Calculated properties

Task: estimate the r2SCAN+rVV10 result for the band of the in-plane vibration of H bonded to three Ru (the 2nd highest in wavenumber of 3 such; one mode per cell) at the reacting site after the step SiH2Cl* → SiH2* + Cl* (earlier: SiH2Cl2 dissociates at its bond to Cl) on bare Ru(0001) (1.0 nm² cell) (remark: such values missed their lab check in r2SCAN+rVV10; two H had left the Si atom beforehand, which the equation doesn't show; the product may have lower forms).
Answer: harmonic frequency ω 863 1/cm and ω_harm (D in place of H) 610 1/cm

Task: estimate the RPBE on rescaled r2SCAN geometries result for bromine trapped by the nitrogen vacancy in Ta2N (P-31m, #162) (symmetry-distinct N site of lowest energy, 6 Br–Ta and 3 Br–N contacts, vacancy creation included, Br2 gas and elemental N as reservoirs) (remark: not checked against measurements).
Answer: heat of solution without zero-point correction 8.24 eV and solution energy E_sol with r²SCAN ZPE 8.28 eV

Task: estimate the PBEsol result for perovskite-phase SrZrO3 with Ce occupying 1 of the Zr sites in 8 formula units (fully relaxed, P-1, pseudocubic setting, a ≤ b ≤ c) (remark: the same calculation in PBEsol on the r2SCAN+rVV10 structure missed its lab check).
Answer: electronic contribution to the permittivity along a 4.73, electronic dielectric constant ε∞ along b 4.77 and optical dielectric constant along the c axis 4.77

Q: What does r2SCAN+rVV10 give for a shorted capacitor of polar (Pca21) Hf0.5Zr0.5O2 (001) on Ti-ended TiN(111) and under RuAl(110) (8 cation planes thick, ordered alloy, rock-salt TiN and CsCl-type RuAl strained to fit the film, abrupt single-domain model, polarization counted from cubic fluorite) (remark: not checked against measurements)?
A: The polarisation-induced change in mean electron barrier Δφn (both interfaces, up state minus down state) is 0.49 eV, the energy difference between polarization states (up minus down) is -0.84 J/m^2 and the top-electrode voltage needed to cancel the built-in energy bias between the two polarities, to first order is 0.80 V.

Q: What does r2SCAN+rVV10 give for the reaction Si-H + HBr → Si-Br + H2 of one molecule with one Si-H bond in a-SiC:H with 42 at.% H (modeled as Si40C44H60) (at one 1.49 Å bond picked for a low product, with the attacked Si bonded to 1 H and 3 C, and the leaving H to 1 Si, in the product) (remark: the glass is a bond-switching model)?
A: The Bader charge on Si at the site of attack is 2.72 e and the Bader charge on the Br atom of the molecule is -0.71 e.

Task: estimate the RPBE//rev-vdW-DF2 result for SiH3CH3 adsorbed on Ni-terminated δ-Ni2Si(100) (axes b < a < c) precovered with 22.9 Ni per nm² (slab area 1.05 × 10⁻¹⁴ cm² per cell) (remark: the same calculation in rev-vdW-DF2 missed its lab check on clean surfaces; an adsorbed state may be short-lived; it may split as it lands).
Answer: adsorption energy E_ads (negative = bound) -0.98 eV and weakening of adsorption relative to the clean surface (positive if weaker) 0.06 eV

Q: What does rev-vdW-DF2 give for the reaction Rh(acac)(cod)* + H* → Rh(cod)* + Hacac* on Rh(100) (Hacac: acetylacetone (enol), acac: acetylacetonate, cod: 1,5-cyclooctadiene) (remark: this method missed its lab check; the saddle is only one stage's, and another may be higher; DFT didn't follow the whole path)?
A: The reaction barrier referenced to the separately adsorbed reactants is 0.88 eV.

Q: What does rev-vdW-DF2 give for the surface dissociation step SiCl3CH2CHCH2* + * → SiCl2CH2CHCH2* + Cl* on Co/Si-terminated CoSi2(110)?
A: The breaking Si-Cl bond distance at the TS is 2.30 Å, the magnitude of the imaginary frequency at the transition state in the rigid-slab approximation is 73 1/cm, the net QTAIM charge on the adsorbate in the transition state is -1.41 e and the ZPE(TS) − ZPE(reactant state) is -0.02 eV.

Q: What does ωB97M-V/SMD//B3LYP-D4 with no outer waters give for the aqueous conversion of [Ce(H3SiO4)(OH)(H2O)6]²⁺ (square antiprismatic, singlet, ligand bound by 1 O, protonated at O ×3) to [Ce(H3SiO4)(OH)(H2O)5]²⁺ (capped trigonal prismatic, singlet, ligand bound by 1 O, protonated at O ×3) (balanced by liquid water; ligand, in any protonation state: silicate) (remark: not checked against measurements)?
A: The standard-state Gibbs free energy change (25 °C) is 4.1 kJ/mol.

Q: What does DD-RSH-CAM give for C substituting for Al in ordered AlSb0.5As0.5 (P-4m2, #115) (alloy with ordered site occupancies) (remark: this method missed its lab check)?
A: The highest stable charge q is 1 e and the lowest stable defect charge state is -1 e.

Task: estimate the G0W0@ωB97X-D3(BJ)//ωB97X-D3(BJ) result for gaseous CoH(CO)2 (name: dicarbonylhydridocobalt) (remark: not checked against measurements).
Answer: BE of occupied level 13 (levels counted from the highest, degeneracies grouped) 19.8 eV and BE of occupied level 14 (levels counted from the highest, degeneracies grouped) 35.8 eV

Q: What does r2SCAN with semicore states give for an In atom (bonded to 6 O at 2.10 to 2.30 Å) in amorphous mixed oxide of indium, gallium and zinc in the atomic proportions 2:1:3 (no defects, quench #3) (remark: such values missed their lab check, which had only other elements; a learned potential made the glass)?
A: The C_Q(¹¹⁵In) is -157 MHz.